Ca<sub>2</sub>MoO<sub>5</sub> in C2
functional: r2SCAN meta-GGA
energy of formation: -2.80 eV per atom

MoGeSi in I4mm
functional: r2SCAN meta-GGA
energy of formation: -0.26 eV per atom

Ag<sub>16</sub>Zn<sub>8</sub>Si<sub>7</sub>O<sub>28</sub>(AsO<sub>4</sub>) in P1
functional: r2SCAN meta-GGA
energy of formation: -1.52 eV per atom

antiperovskite Y<sub>3</sub>InC
functional: r²SCAN+rVV10
energy of formation: -0.70 eV per atom

anti-Ruddlesden–Popper Ca<sub>4</sub>Bi<sub>2</sub>O
functional: r2SCAN meta-GGA
energy of formation: -1.74 eV per atom

MnRuAs2 in P21/m
functional: r2SCAN meta-GGA
energy of formation: -0.38 eV per atom

Ni<sub>3</sub>V<sub>2</sub>O<sub>8</sub> in Cmce
functional: r2SCAN meta-GGA
energy of formation: -1.97 eV per atom

BaAl<sub>2</sub>Te<sub>4</sub> in Cccm
functional: HSE06+D3
energy of formation: -1.03 eV per atom